When Zr₄CuGa (I422) is calculated with PET-OMAD-S (machine-learned potential), the min. optical phonon freq. at Γ (imag. as negative) is 105.8 cm-1. We ran PBEsol on La₂Rh₃Ge (R3̄m) (remark: without LO-TO splitting) and found that its highest phonon wavenumber at q = 0 (without LO–TO splitting) is 260 cm-1. When alpha-TeO₂ is calculated with HSE06, the calculated electronic band gap is 4.16 eV. Measurements on it find an optical gap of 3.75 eV (α). We ran PBEsol on HSE06 bands+SOC on RbNaCdSe₂ (I4̄m2) and found that its mean mobility of electrons over crystal directions at room temperature is 132.2 cm²/Vs, its basal-plane component of the electron mobility tensor at room temperature is 136.3 cm²/Vs and its c-axis electron mobility μn (300 K) is 123.9 cm²/Vs. We ran MACE-MPA-0 (machine-learned potential) on Bi2ScInO (P4/mmm) and found that its C11 is 35.59 GPa, its C12 is 28.89 GPa, its C13 is 40.45 GPa, its C33 is 127.5 GPa and its C44 is -10.27 GPa. When LiYPdSi (F4̄3m) is calculated with PBEsol, the calculated electronic band gap is 0.60 eV. We ran r2SCAN on InAlSb₂ (R3m) (remark: without LO-TO splitting) and found that its highest phonon wavenumber at q = 0 (without LO–TO splitting) is 319 cm-1. We ran vdW-DF2 on MgSnZn₂O₄ (Pmm2) (remark: without LO-TO splitting) and found that its highest phonon wavenumber at q = 0 (without LO–TO splitting) is 544 cm-1.